- tetragonal CaSiN<sub>2</sub> (space group I-42d): LAK average electron effective mass 1.38 m_e